Simulation summary

When Bi4Y3O8Cl5 (P4mm, #99) is calculated with r²SCAN+rVV10, averaged at 300 K, the avg. m_h* is 1.22 m_0. We ran DFT (r2SCAN) on RbMnF4 (rubidium manganese fluoride) (P21/c, #14) and found that its transport spin polarization for the optimal current direction is 0.0 %, its maximum altermagnetic splitting ΔE_max is 0.00 eV, its average altermagnetic spin splitting is 0.000 eV and its energy gain of the most stable altermagnetic configuration over the lowest non-altermagnetic one is -25.1 meV per magnetic atom. We ran r²SCAN+rVV10 on CsBeVO4 (cesium beryllium vanadium oxide) (P-3m1, #164) and found that its energy relative to competing phases is 17 meV atom⁻¹. We ran DFT (r2SCAN) on Sr2CuNiO4 (strontium copper nickel oxide) (P42/mcm, #132) and found that its average volume per atom is 13.2 Å³/atom. When SrNdFeO4 (I4mm) is calculated with r²SCAN+U (remark: 4f moments left out), the total magnetic moment per atom is 0.00 μB/atom. We ran DFT (r2SCAN) on AgLa2CuSe4 (P21) and found that its volumetric mass density is 6.42 g/cc, its energy relative to competing phases is -3 meV atom⁻¹ and its cohesive energy is 4.63 eV atom⁻¹. We ran r²SCAN+U on Rb2MnV2O7 (rubidium manganese vanadium oxide) (C2/m, #12) and found that its lower of the donor d fraction at the top of the valence band and the acceptor d fraction at the bottom of the conduction band is 54 %. When ordered KBr0.5Cl0.5 (Cmc21, #36) is calculated with HSEsol, the E_form is -1.98 eV atom⁻¹.